| Formula | System | Method | Remark | Result |
|---|---|---|---|---|
| NbF5 adsorbed on α-cristobalite SiO2(101) with 4.9 single silanols per nm² | coverage 0.61 per nm², intact | HSE06-D3//r²SCAN+rVV10 | the same calculation in r2SCAN+rVV10 missed its lab check; counts from the monomer, though the vapour can be largely dimers | adsorption energy (negative if bound) -1.18 eV |
| SiBr4/a-Al2O3 with 7.2 surface OH groups per nm² | undissociated, 0.90 molecules/nm² | rev-vdW-DF2//r²SCAN+rVV10 | not checked against measurements; one small patch, and a learned potential made the glass; the surface is metastable, as it has a lower form; at best metastable, as a reacted form is lower in r2SCAN+rVV10 | adsorption energy (negative if bound) -0.81 eV |
| CH4 adsorbed on Si(100)-(2×1), with one F on each dimer atom | coverage 0.85 per nm², intact | HSE06-D3//r²SCAN+rVV10 | not checked against measurements | adsorption energy (negative if bound) -0.12 eV |
| Ru(0001) with adsorbed (CH3)2NNH2 | - | optB88-vdW//rev-vdW-DF2 | the same calculation in rev-vdW-DF2 missed its lab check | adsorption energy (negative if bound) -1.81 eV; formation energy (against CH4(g), NH3(g) and H2(g)) 1.57 eV |